Simulation summary

CuNiZr₄ (space group I422, no. 97), (111) surface, spin-restricted | r2SCAN | work function 3.64 eV
Ga₃Cu₅Sc₂ (space group Cmc2₁, no. 36), (150) surface | r2SCAN | work function 4.06 eV
Nb₂Pm₃N₆ (space group I4/mmm, no. 139), (101) surface | r2SCAN | work function 2.75 eV
In₂AuY (space group Cmcm, no. 63), (010) surface | r2SCAN | work function 4.31 eV
MgAg2Sn (space group Fm-3m), (211) surface | r2SCAN | work function 4.21 eV
Ir₂Zr₃Y (space group Fd3̄m, no. 227), (110) surface | r2SCAN | work function 3.59 eV
FeB₂ (space group Pnma, no. 62), (210) surface, spin-restricted | r2SCAN | work function 4.60 eV
Nb3In (space group Pm-3n), (111) surface | r2SCAN | work function 3.91 eV
α-Zr (space group P63/mmc), (10-11) surface | r2SCAN | work function 3.80 eV; vs experimental value: Zr (P63/mmc): work function = 4 eV (polycrystal, preferred literature value)
Tl₆IO₁₂ (space group R3̄, no. 148), (011̄2) surface | r2SCAN | work function 4.92 eV
Y₃Se₂S (space group Immm, no. 71), (105) surface | r2SCAN+rVV10 | work function 2.54 eV
Cu₃BaSe₃ (space group Immm, no. 71), (103) surface | r2SCAN | work function 4.44 eV
Sn₄Pd₂Pr (space group Cmcm, no. 63), (311) surface | r2SCAN+rVV10 | work function 4.17 eV
Cd₆Pd (space group Cmcm, no. 63), (113) surface | r2SCAN | work function 4.02 eV
WSi (space group P2₁3, no. 198), (100) surface | r2SCAN | work function 4.35 eV
Ti₂AlO₅ (space group Cmcm, no. 63), (011) surface | r2SCAN | work function 3.47 eV
Ta₂Hf₂C₃ (space group R3̄m, no. 166), (101̄7) surface | r2SCAN | work function 4.04 eV
2H-CaGe₂, (101̄0) surface | r2SCAN | work function 3.80 eV
Sc₅SbTe₅ (space group C2/m, no. 12), (010) surface | r2SCAN | work function 3.76 eV
Ta6Co16Ge7 (space group Fm-3m), (100) surface | r2SCAN | work function 4.81 eV
Ga₂Rh₃Ba (space group P6/mmm, no. 191), (101̄0) surface | r2SCAN | work function 2.41 eV
Sc₄CSb₂ (space group I4/mmm, no. 139), (001) surface | PBEsol | work function 3.07 eV
Zr₄ScTe₈ (space group C2/m, no. 12), (110) surface | r2SCAN | work function 4.51 eV
FeCoP (space group Pnma), (101) surface | r2SCAN | work function 4.51 eV
V₂Nb₄Si₅ (space group Ibam, no. 72), (251) surface | r2SCAN | work function 4.22 eV
Al₂Co₃B₂ (space group Cmmm, no. 65), (111) surface | r2SCAN | work function 4.93 eV
HfCrB4 (space group P6/mmm), (10-11) surface | r2SCAN | work function 4.30 eV
ThZr2Co9 (space group R-3m), (10-11) surface | r2SCAN | work function 3.27 eV
CuRhV₆ (space group Pm3̄, no. 200), (201) surface | r2SCAN | work function 4.29 eV
Nb₅Ge₄ (space group Pnma, no. 62), (101) surface | PBEsol | work function 4.27 eV
tetragonal Fe₃B (space group I4̄, no. 82), (100) surface | r2SCAN | work function 4.26 eV
L12 Pt₃Y, (110) surface | r2SCAN | work function 4.26 eV